Within PET-OMAD-S (machine-learned potential), RbO<sub>4</sub>Cl (space group No. 216) ((001) in-plane biaxial strain of -1.2%) is found to have an energy relative to the unstrained cell of 0.408 meV/atom and a mean in-plane stress, positive in tension of -0.292 GPa.

A 2D form of CuSnO<sub>2</sub> (-0.8% in-plane uniaxial strain perpendicular to the shortest lattice vector) was studied in PET-OMAD-S (machine-learned potential), where its energy relative to the unstrained cell equals 0.357 meV/atom and its uniaxial stress, positive in tension equals -0.412 N/m.

Within PBE, NaMnH<sub>3</sub> (space group No. 221) ((111) in-plane biaxial strain of +0.75%) (remark: not the ground state; doubtful: it includes the strain energy of another functional's geometry) is found to have an energy relative to the unstrained cell of -1.210 meV/atom.

Within r2SCAN, Na4TiP2O9 (space group Cmme) (-1% uniaxial strain along [001]) is found to have an energy relative to the unstrained cell of 0.334 meV/atom and a uniaxial stress, positive in tension of -0.835 GPa.

Ba<sub>2</sub>NbZrO<sub>6</sub> (space group No. 123) ((100) in-plane biaxial strain of -4.5%) was studied in SCAN (remark: doubtful: it includes the strain energy of another functional's geometry), where its energy relative to the unstrained cell equals 94.25 meV/atom.

Within PBEsol, PtNiSi<sub>2</sub> (space group No. 4) ((001) in-plane biaxial strain of +3%) (remark: doubtful) is found to have an energy relative to the unstrained cell of 13.62 meV/atom.

Within PET-OMat-S+D3(BJ) (machine-learned potential), Sb6SeTe8 (space group Cm) (+3.6% shear strain between [010] and [001]) is found to have an energy relative to the unstrained cell of 4.178 meV/atom and a shear stress of 1.175 GPa.

Within SevenNet-l3i5 (machine-learned potential), Fe<sub>7</sub>PtPd<sub>6</sub> (space group No. 123) ((001) in-plane biaxial strain of +1.5%) is found to have an energy relative to the unstrained cell of 2.531 meV/atom and a mean in-plane stress, positive in tension of 1.914 GPa.

SiO<sub>2</sub> (space group No. 33) (uniaxial strain ε = -0.8% along [001]) was studied in MACE-MPA-0 (machine-learned potential), where its energy relative to the unstrained cell equals 0.194 meV/atom and its uniaxial stress, positive in tension equals -0.498 GPa.

Cu<sub>2</sub>InAlSe<sub>4</sub> (space group No. 82) (uniaxial strain ε = -1.5% along [100]) was studied in PET-OMat-S (machine-learned potential), where its energy relative to the unstrained cell equals 0.638 meV/atom and its uniaxial stress, positive in tension equals -0.573 GPa.

Ti<sub>3</sub>W<sub>4</sub> (space group No. 69) (uniaxial strain ε = -0.8% along [001]) was studied in PET-MAD-S 1.6 (machine-learned potential), where its energy relative to the unstrained cell equals 0.646 meV/atom and its uniaxial stress, positive in tension equals -1.603 GPa.

Within r2SCAN, MgGeN2 (space group R3m) (-0.75% biaxial strain in the (0001) plane) is found to have an energy relative to the unstrained cell of 1.738 meV/atom and a mean in-plane stress, positive in tension of -2.829 GPa.